First-principles data

Hf₄Ru₅Zn in P4/mmm, tetragonal, P = 15 GPa by r2SCAN+SOC → near-Fermi-level density of states (DOS, window half-width ≈ 0.2 eV) 0.312 states/eV per atom